Computed values

Within r2SCAN molecular dynamics, one impact of a neutral 75 eV Ar atom on Si(100)-(2×1), with one F on each dimer atom (incident along the normal, on a line that passes 1.31 Å from Si 2.5 Å below the top and 0.63 Å from Si 3.9 Å below the top, slab at 0 K, depths below the host's highest atom, negative above it) (remark: one trajectory, not a mean) is found to have a kinetic energy of the slab (at 0.7 fs) of 0.00 eV, a kinetic energy of the slab (at 4.1 fs) of 0.00 eV, a kinetic energy of the slab (at 7.5 fs) of 0.00 eV, a kinetic energy of the slab (at 11 fs) of 0.04 eV, a kinetic energy of the slab (at 14.4 fs) of 0.19 eV and a kinetic energy of the slab (at 17.9 fs) of 0.37 eV.
Within HSE06, an Al–P defect pair (Al_Si–P_Si) in zircon-type ZrSiO4 (charge +1, spin 1/2, about Cs symmetry, nucleus: O with 1 Al at 1.81 Å and 2 Zr at 2.23 to 2.34 Å, with the most spin) is found to have an isotropic ¹⁷O hyperfine coupling a of -47.4 MHz, an axial ¹⁷O hyperfine coupling b (A∥ = a + 2b) of -126 MHz, a quadrupole coupling eQVzz/h of ¹⁷O of -14.6 MHz, a field-gradient asymmetry η of 0.17, a net spin on the atom (in its Voronoi cell) of 0.853 electrons and a net s spin on the atom (in its PAW sphere) of 0.012 electrons.